DFT results

Calculations on a phosphorus-for-arsenic substitution (P_As) (site 2 of 2) in In4Ga4As3Sb5 [P1] (1 out of 6) with r2SCAN+D3(BJ)+SOC yield a substitution energy E_sub of 0.04 eV.

With rev-vdW-DF2, we obtain for an isolated sheet of cobalt phosphorus trisulfide [C2/m] (number of layers: 1) (remark: doubtful: the cells may differ in a second way, such as a distortion that only some of them made, so their differences needn't come from the stated change) a computed bandgap energy of 0.00 eV.

With PBEsol, we obtain for TaW5Mo6 (001) [Immm] (thickness t = 20.1 Å) (remark: doubtful) an average DOS within approximately ±0.2 eV of the Fermi level of 0.606 states/eV per atom.

Calculations on neutral interstitial magnesium (Mg_i) in Mg2La3Ga9 [C2/m] (periodic cell with 28 atoms) with r2SCAN+SOC yield an average DOS within approximately ±0.4 eV of the Fermi level of 0.301 states/eV per atom.

Calculations on a bismuth-for-tellurium substitution (Bi_Te) in Mg2TeCl2 [R-3m] (1 out of 7) with r2SCAN+D4 (remark: doubtful: the moment doesn't fit the electron count, so bands are partly filled on this k-mesh) yield a M_tot per cell of 0.559 Bohr magnetons and a max. atomic spin moment ms of 0.144 Bohr magnetons.

Calculations on Zr2PdGa (110) [P4/mmm] (thickness t = 10.7 Å) with LDA yield a computed bandgap energy of 0.00 eV.

With mBEEF, we obtain for Ga5P4Sb (010) [Cm] (thickness t = 7.9 Å) a computed bandgap energy of 1.48 eV.

With r2SCAN+SOC, we obtain for SrPdIn2Ga2 [Cmc21] an average DOS within approximately ±0.4 eV of the Fermi level of 0.365 states/eV per atom and an E_mix (ref. SrPdIn4 and SrPdGa4, both Cmcm) of 36.22 meV atom⁻¹.